Q: What does HISS give for a Ga dangling bond (backed by three N) with Zn in place of the Ga near the interface of Al2O3 on Al0.25Ga0.75N(0001) (0.8 Å deep in Al₀.₂₅Ga₀.₇₅N, interface 1, Ga-face (0001) Al₀.₂₅Ga₀.₇₅N/Al₂O₃) (remark: one site in one model; shallow levels aren't counted)?
A: The sole stable charge state within the Al₀.₂₅Ga₀.₇₅N band gap is 0.00 e.

Q: What does r2SCAN meta-GGA give for a vacancy of O next to interstitial H in anatase TiO2 (I41/amd) (charge +1, C2v symmetry, atom: the defect's H, with 3 Ti and 2 O as neighbours) (remark: the H fills the vacancy)?
A: The largest wavenumber from the one-atom partial Hessian (rest of the lattice frozen) is 1269 cm⁻¹, the Einstein wavenumber along the intermediate principal axis (all other atoms fixed) is 1015 cm⁻¹ and the lowest principal Einstein frequency of the atom with the rest of the lattice held fixed is 702 cm⁻¹.

Task: estimate the HISS result for substitutional Si on the C site near the SiO₂/4H-SiC(112̄0) interface (6.8 Å into the 4H-SiC from interface 1, at a site bonded to 4 Si, Fermi level at the VBM of 4H-SiC, against Si and graphite) (remark: one site in one model; not checked against measurements).
Answer: E^f (q = +2) 3.97 eV, E^f (q = +1) 3.85 eV and E^f (q = 0) 4.27 eV

Task: estimate the RPBE//rev-vdW-DF2 result for Ni(iPr-amd)2* → Ni(CH₃CH(CH₃)NC(CH₃)NC(CH₃)CH₃)(iPr-amd)* + H* on Al/Ni-terminated NiAl(110) with 2.4 CH₃ per nm² preadsorbed (1.64 nm² cell, iPr-amd: N,N'-diisopropylacetamidinate) (remark: the barrier may be far too high, as the path may not begin at the reactant's lowest pose; the surface itself rearranges; the reactant is unbound in this method, so this means little).
Answer: Ea from the adsorbed reactant 0.86 eV

Task: estimate the r2SCAN+rVV10 result for a P interstitial in Mg₃CdTe₄ (P4̄3m) (alloy with ordered site occupancies).
Answer: QTAIM charge of the P atom with the defect in the +1 charge state -0.38 e and QTAIM charge of the P atom with the defect in the -1 charge state -1.17 e

Task: estimate the HSE06 hybrid DFT result for a B–Zr defect pair (B_Al–Zr_Al) in 2H-AlN (charge -1, spin 1, about Cs symmetry, nucleus: N with 4 Al at 1.87 to 1.91 Å, 3.74 Å from the atom with the most spin, mean of 2 alike) (remark: sensitive to the k-mesh).
Answer: ¹⁴N isotropic hyperfine coupling constant 10.4 MHz, dipolar hyperfine coupling T of ¹⁴N (A∥ = A_iso + 2T) 0.73 MHz, ¹⁴N quadrupole coupling constant e²qQ/h 0.30 MHz, EFG asymmetry parameter η 0.39, net spin within the atom's Voronoi cell 0.044 electrons and site-projected net spin of s character (PAW sphere) 0.007 electrons

Task: estimate the r2SCAN meta-GGA result for In incorporated on the N sublattice in V₂N (P3̄1m) (lowest of the nonequivalent sites, elemental-reference or zero-vacancy-energy bounds for the rich limits, equilibrium with other compounds disregarded) (remark: not checked against measurements).
Answer: heat of solution of bulk indium at the V-rich limit 6.24 eV and heat of solution of bulk indium at the N-rich limit 9.52 eV

Task: estimate the TASK on r2SCAN geometries result for heavily selenium-doped 4H-SiC (P6_3mc) with 1.56% silicon-site substitution (7.6×10²⁰ cm⁻³) (periodically repeated neutral dopants, k site coordinated by 4 C, r2SCAN lattice constants of the pristine host, site symmetry 3m, no SOC) (remark: not checked against measurements; another form is close in energy, and other methods may prefer it; one dopant per cell can't show mixed charge states).
Answer: no. of free carriers per dopant (host conduction or valence band) 0.00

Task: estimate the r2SCAN+rVV10 result for a surface Ru atom (bonded to O and 9 Ru, and to Zn of the adsorbate; 1.1 Å below the adsorbate-free surface's top heavy atom; one of 2 alike) beside reacted ZnEt2 (split into C2H5Zn (on Ru) and C2H5 (on Ru)) on Ru(0001) with a quarter monolayer of atomic oxygen adsorbed at hcp hollows in a (2×2) arrangement (surface coverage 0.57 nm⁻²) (remark: other products may be lower).
Answer: d(Ru–O) 2.02 Å, lower end of the Ru–Ru bond-length range 2.55 Å, longest Ru–Ru bond length 2.83 Å and Ru–Zn bond length to the adsorbate 2.62 Å

Task: estimate the PBEsol on r2SCAN geometries result for In on Ni's site in NiSi2 (Fm-3m) (remark: not checked against measurements).
Answer: solution energy of In relative to bulk In and bulk Ni 5.28 eV

Task: estimate the r2SCAN+rVV10 result for the reaction O-H* + Ta(NMe2)5 → O-Ta(NMe2)4* + HNMe2 (first ligand exchange) on hydroxylated m-ZrO₂(1̄11) with 4.5 bridging OH per nm² (1.33 nm² surface cell).
Answer: highest occupied level of the slab relative to the vacuum level after the reaction and removal of any gaseous product -4.46 eV, slab ε_LUMO referenced to the vacuum level (after the step, any evolved gas removed) -1.79 eV and reaction-induced change in the cell's outward surface dipole, with any gaseous byproduct removed, relative to the surface before the step 0.25 e Å

Task: estimate the PBEsol ΔSCF on r2SCAN+rVV10 geometries result for an O atom (in C4H13HfN2O; bonded to H and Hf, and to Hf of the surface) of the adsorbed product of the step O-Hf(NMe2)3* + H2O → O-Hf(NMe2)2(OH)* + HNMe2 (earlier: Hf(NMe2)4 binds at O-H and loses NMe2 as HNMe2) on hydroxylated m-HfO₂(001) at a bridging OH coverage of 7.6 nm⁻² (surface coverage 0.95 nm⁻²) (remark: its lab check passed, but had no case like this; the product may have lower forms).
Answer: O 1s core-level binding energy (CLBE, from the surface's pre-adsorption vacuum level, aligned to one measured peak) 536.92 eV and O 1s CLS relative to the substrate component 1.51 eV

Task: estimate the r2SCAN+rVV10//rev-vdW-DF2 result for the reaction Ni(Me-amd)2* → Ni(CH3NC(CH3)NCH2)(Me-amd)* + H* on Ni(111) (Me-amd: N,N'-dimethylacetamidinate) (remark: this method puts whole depositions too far uphill).
Answer: ΔE_rxn (species adsorbed separately) -0.15 eV

Task: estimate the LAK on r2SCAN geometries result for an O atom (bonded to 1 In and 2 Ga; 3.36 Å from the defect) at interstitial H (charge -1; as a hydroxyl; nearest metals Ga at 2.5 Å, Ga at 2.5 Å, Ga at 2.6 Å, Ga at 2.6 Å and Ga at 2.9 Å) in amorphous In-Ga oxide (In:Ga = 1:5) (remark: such values missed their lab check; a learned potential made the glass; metals trap two of the electrons, and in HSE06 such forms are almost never as stable as charge +1; includes a lasting rearrangement of the glass).
Answer: C_Q(¹⁷O) 4.62 MHz

Task: estimate the r2SCAN+rVV10 result for the reaction Cl(g) → Cl(surface) on initially bare Ir(100), after adsorbing 3.4 Cl per nm² (1.18 nm² cell) (remark: this method missed its lab check).
Answer: mean ΔE_rxn from zero up to this coverage -3.65 eV

Task: estimate the r2SCAN+rVV10 result for a Mo atom (bonded to 6 F, and to O of the surface) of intact adsorbed MoF6 on adsorbate-free In₂O₃(111) in the bixbyite structure (surface coverage 0.56 nm⁻²) (remark: partly dissociated, with a bond stretched by over 18%; at best metastable, as a reacted form is lower; a bond of the surface opens).
Answer: shortest Mo-F bond distance 1.85 Å, longest Mo-F bond distance 2.18 Å, adsorbate–surface Mo–O bond length 1.82 Å and vertical position with respect to the top non-H surface atom prior to adsorption 1.9 Å

Q: What does r2SCAN ΔSCF on r2SCAN+rVV10 geometries give for a C atom (bonded to 2 H, C and Al; one of 2 alike) of intact adsorbed AlEt3 on bare (0001)-oriented β-Si₃N₄ surface (surface coverage 0.67 nm⁻²) (remark: not checked against measurements; the surface is metastable, as it has a lower form; at best metastable, as a reacted form is lower)?
A: The XPS chemical shift of C 1s with respect to C bound to 2 H, C and Al in gaseous triethylaluminium is 0.14 eV, the ΔBE_initial(C 1s) vs. C bonded to 2 H, C and Al in gaseous triethylaluminum is 1.29 eV and the ΔBE_FS of C 1s relative to C bonded to 2 H, C and Al in gaseous TEAl is -1.15 eV.

Q: What does HSE06 hybrid DFT give for a Ge DB (back bonds: 2 Ge, 1 O) + Br near the GeO₂/Ge(001) interface (d_int = 0.8 Å (in Ge, from interface #1)) (remark: one site in one model; shallow levels aren't counted; a lower structure may be missing)?
A: The single stable charge state over the full range of EF in the Ge gap is 0.00 e.

Q: What does GGA-PBEsol give for mercury substituted into the Σ9 (221)[11̄0] symmetric tilt grain boundary of fcc aluminum (0 K tensile test normal to the GB at fixed cross section, one Hg solute per 0.48 nm² of GB, bicrystal model with 80 sites, 5.6 Å smallest width and 14 Å GB spacing, elongation relative to the clean bicrystal, tension positive) (remark: not fully relaxed)?
A: The normal traction at 20.25% strain is 5.9 GPa and the normal traction at 21% strain is 5.7 GPa.

Task: estimate the HSE06 on r2SCAN+rVV10 geometries result for antiparallel bilayer PbCl₂ (CdI₂ structure) in AbC AcB stacking (atomic planes listed from the bottom, A/B/C for anions and a/b/c for cations) (remark: not checked against measurements).
Answer: calculated bandgap 3.9 eV

Q: What does ωB97M-V/SMD//B3LYP-D4 give for aqueous-phase acidic hydrolysis of the silicon–nitrogen bond by H₃O⁺ in silicon nitride modeled as the SiF₃-N(SiH₃)₂ cluster (4 additional explicit water molecules, 1 M etchant, associative mechanism) (remark: this method missed its lab check; probably too high, as the hydronium must stay beside the bond)?
A: The Gibbs free energy of the reactant complex relative to the separated reactants at 25 °C is 31.8 kJ mol⁻¹, the first transition-state free energy referenced to the reactants at infinite separation (silicon–oxygen bond formation, 25 °C) is 44.8 kJ mol⁻¹, the ΔG(INT1, adduct) at 25 °C relative to separated reactants is 35.6 kJ mol⁻¹, the G(TS2, 2 H transfers) − G(separated reactants) at 25 °C is 53.9 kJ mol⁻¹, the Gibbs energy ΔG of the 2nd intermediate (addition complex) relative to the infinitely separated reactants at 25 °C is 23.0 kJ mol⁻¹ and the Gibbs free energy change from the isolated reactants to transition state 3 (silicon–nitrogen bond scission) at 25 °C is 28.4 kJ mol⁻¹.

Task: estimate the B3LYP-D4/C-PCM result for the first transition state in the aqueous cleavage of the Sn-O bond of Sn(OH)F2-OSn(OH)3 (a cluster model of SnO2) by H3PO4 (3 further explicit waters, etchant at 1 mol/L, a path on which the metal first binds the new group; at this point: Sn-O forms).
Answer: distance between the central Sn and the leaving O 2.070 Å, magnitude of the imaginary vibrational frequency 70 cm⁻¹, bond-forming Sn–O distance 2.982 Å and angle of the bond being formed to the leaving-group bond 72 degrees

Task: estimate the r2SCAN meta-GGA result for an In atom (bonded to 5 O at 2.09 to 2.17 Å) (the higher in coupling of 2 such) in non-crystalline In–Ga–Zn oxide with [In]:[Ga]:[Zn] = 3:1:1 (defect-free, melt-quenched sample 8) (remark: such values missed their lab check, which had only other elements; a learned potential made the glass).
Answer: ¹¹⁵In NQCC (C_Q) 237 MHz and EFG asymmetry parameter η 0.83

Q: What does r2SCAN meta-GGA give for an O atom (neighbours Ga at 1.83 Å (which has 4 O), Zn at 2.00 Å (4 O), In at 2.11 Å (5 O); 2.72 Å from the defect) at an O vacancy (charge 0; the missing O was bonded to 2 In and 2 Zn; nearest metals Zn at 1.8 Å, In at 1.9 Å, Zn at 2.1 Å, In at 2.4 Å and Ga at 3.4 Å) in non-crystalline In–Ga–Zn oxide with [In]:[Ga]:[Zn] = 4:2:3 (remark: not checked against measurements; a learned potential made the glass; with the core hole its sign may differ)?
A: The initial-state O 1s core-level binding energy shift relative to the O average in the defect-free film is -0.15 eV and the O 1s binding energy shift without final-state effects, relative to the same atom in the absence of the defect is 0.52 eV.

Q: What does HSE06-D3(BJ) on r2SCAN+rVV10 geometries give for a bilayer of BiTeI (Te-Bi-I from the bottom) sliding from AbC AcB to AbC BaC stacking (atomic planes listed from the bottom, A/B/C for anions and a/b/c for cations) (remark: not checked against measurements)?
A: The change in the vacuum-to-vacuum electric potential difference, top minus bottom is -30.2 mV and the switchable 2D polarisation (half the magnitude of the change in vertical dipole per unit area) is 0.134 pC/m.

Task: estimate the PBEsol ΔSCF on r2SCAN+rVV10 geometries result for a C atom (bonded to 3 H and Al, and to W of the surface) of intact adsorbed AlMe2(OiPr) on bare W(110) (coverage 0.88 per nm²) (remark: not checked against measurements; at best metastable, as a reacted form is lower).
Answer: core-level C 1s binding-energy shift (relative to C bonded to 3 H and Al in gaseous AlMe2(OiPr), 1.95 Å from its heavy neighbour, after adding the adsorbate-free surface's work function) -1.27 eV

Q: What does DD-r2SCAN give for a vacancy on the B sublattice in BN (F4̄3m) (M_tot = 2 μ_B at q = +1, M_tot = 3 μ_B at q = 0, metastable state at q = +1) (remark: may be a broken-symmetry spin state; such values missed their lab check)?
A: The ΔE_rel at q = +1, initial geometry q = 0 is 0.36 eV, the SHR in charge state +1, from the geometry of charge state 0 is 3.4, the effective phonon energy ħΩ in charge state +1, along the +1/0 configuration coordinate is 86 meV, the ΔE_rel at q = 0, initial geometry q = +1 is 0.37 eV, the SHR in charge state 0, from the geometry of charge state +1 is 3.5 and the effective phonon energy ħΩ in charge state 0, along the +1/0 configuration coordinate is 88 meV.

Q: What does CCSD(T)//ωB97X-D3(BJ) give for SnCl₄(OH₂) → SnCl₄ + H₂O (gas phase) (remark: not checked against measurements)?
A: The D_0 is 0.24 eV.

Task: estimate the r2SCAN+rVV10 result for the reaction Si-O + H2S → Si-SH + H-O of one molecule with one Si-O bond in amorphous Si2N2O (at one 1.61 Å bond picked as typical, with the attacked Si bonded to 1 O and 3 N, and the leaving O to 2 Si at an angle of 163° to the bond, at the transition state) (remark: a learned potential made the glass; other bonds change too; the highest of 2 saddles; a higher saddle may lie on the way).
Answer: Bader charge on Si at the site of attack 2.97 e, atoms-in-molecules (AIM) net charge of the leaving oxygen -1.47 e, net Bader charge on the reacting molecule's S -0.77 e and QTAIM charge of the transferred H atom 0.66 e

Task: estimate the PBEsol ΔSCF on r2SCAN geometries result for Pb incorporated on the Ga sublattice in wurtzite GaN (P6₃mc) (charge +1, atom: Ga with 4 N at 1.93 to 1.96 Å, 3.3 Å from the defect) (remark: such values missed their lab check, which had only other elements).
Answer: Ga 2p binding energy shift with respect to the pristine bulk 0.42 eV

Task: estimate the HSE06 ΔSCF result for a Ga atom (bonded to 4 O at 1.82 to 1.90 Å; 3.8 Å from the defect's centre; 2.8 Å into the amorphous InGaZnO4 from the interface) at interstitial O (charge 0; 6.2 Å into the amorphous InGaZnO4 from the interface) in a stack of a-SiO₂/a-InGaZnO₄ stack (remark: atoms' shifts narrowly missed their lab check; one small model of the interface; includes a wider rearrangement of the stack; atoms move off their sites).
Answer: Ga 2p BE shift (reference: mean peak position inside the amorphous InGaZnO₄, defect absent) -0.04 eV

Q: What does r2SCAN meta-GGA give for P diffusion along the Σ5 (001) twist grain boundary in fcc Rh (remark: this method missed its lab check)?
A: The substitutional P energy relative to the most stable P site there is 0.02 eV, the substitutional phosphorus–rhodium vacancy pair energy relative to the most stable phosphorus state there is 0.78 eV and the excess energy of interstitial or interstitialcy P over the most favorable P state there is 0.00 eV.